Mg4InV3P16O48 (space group P-1) by r2SCAN+U → shear modulus 41 GPa, Young's modulus 101 GPa
Al(NH3)(NH2)F2 (space group Pc) by r2SCAN+rVV10 → bulk modulus 62 GPa
Na11V4O16 (sodium vanadium oxide) (space group Pm) by r2SCAN+U (remark: the magnetic order is undecided) → largest atomic moment 0.34 μB, magnetisation 0.02 T, size of the spin polarisation at Fermi level 91 %, lead of parallel spins over the best other order 1 meV per magnetic atom
intermetallic ScNi3(041) surface (space group Cmcm) by r2SCAN → surface energy 2.10 J/m²
LiBiIn4Al4F30 (space group P-1) by r2SCAN+rVV10 → density 4.66 g/cm³, energy above competing phases 23 meV/atom, cohesive energy 4.56 eV/atom
RuGe (ruthenium germanide) (space group Pm-3m) by r2SCAN → bulk modulus 234 GPa
intermetallic NiSn4(10-10) surface (space group P3_121), spin-restricted by r2SCAN → surface energy 0.43 J/m²
ScOF (space group P4_2/m) by HSE06 → calculated band gap 6.54 eV
CsSbSe2 (space group P-1) by HSE06 → calculated band gap 2.32 eV
BiBeO(PO4) (space group P3_1), (11-20) face by r2SCAN → surface energy 0.75 J/m²
WTc3C2 (space group P-6m2) by r2SCAN → energy of formation -0.06 eV per atom
Na11AgBiNb3O16 (space group Cm) by r2SCANh → volume 12.3 Å³ per atom
Ni7O8 (nickel oxide) (space group Fm-3m) by r2SCAN+U → density 6.27 g/cm³
Hf3Ta2Si3N (space group P63/mcm), (10-12) surface by r2SCAN → surface energy 2.45 J/m²
Cu(NO3)2 (space group P41212) by r2SCAN+U+rVV10 (remark: the magnetic order is undecided) → largest atomic moment 0.70 μB, magnetisation 0.11 T, lead of parallel spins over the best other order 0.0 meV per magnetic atom
VBO4 (space group I-4) by HSE06 → energy of formation -2.42 eV per atom
Cs3K2Sr2Ta2O8F3 (space group P2_1/c) by PBE0 → net moment 0.00 μB per atom
ScGa3Al2 (space group P-3m1), (01-11) surface by r2SCAN → surface energy 0.89 J/m²
SrB3O5F (space group P2_1) by HSE06 → calculated band gap 8.94 eV
Be4Sb2Te3 (space group P-4m2) by r2SCAN → energy of formation -0.27 eV per atom
Tb4Y6Te15 (terbium yttrium telluride) (space group C2/m), element: Te by r2SCAN+D4 → energy of a vacancy of Te in a face 3.35 eV
Ca4Bi6O13 (calcium bismuth oxide) (space group Amm2) by r2SCAN → density 7.19 g/cm³, energy above competing phases 4 meV/atom, cohesive energy 4.55 eV/atom
Mg2HfTi2CN4 (space group R-3m) by r2SCAN → density 6.21 g/cm³, energy above competing phases 51 meV/atom, cohesive energy 6.04 eV/atom, states at Fermi level 0.05 per eV per atom
intermetallic MnGaAl2(101) surface (space group I4/mmm) by r2SCAN → work function 4.34 eV